Calculated properties

Within B3LYP-D4/C-PCM, the first transition state in the aqueous cleavage of the Ga-Sb bond of GaCl2(H2O)-SbH2 (a cluster model of GaSb) by HF (3 further explicit waters, etchant at 1 mol/L, a path on which the metal first binds the new group; at this point: Ga-F forms and H transfer) is found to have a Ga-Sb distance (bond to the leaving group) of 2.646 Å, a magnitude of the imaginary frequency of 143 cm-1, a Ga-F distance (forming bond) of 2.187 Å and an angle between the forming bond and the bond to the leaving group of 90 degrees.
the first transition state in the aqueous cleavage of the Ga-Sb bond of Ga(OH)2(H2O)-SbH2 (a cluster model of GaSb) by OH⁻ (3 further explicit waters, etchant at 1 mol/L, hydrolysis; at this point: Ga-O forms and Ga-Sb breaks) was studied in B3LYP-D4/C-PCM, where its Ga-Sb distance (bond to the leaving group) equals 3.448 Å, its magnitude of the imaginary frequency equals 79 cm-1, its Ga-O distance (forming bond) equals 1.996 Å and its angle between the forming bond and the bond to the leaving group equals 78 degrees.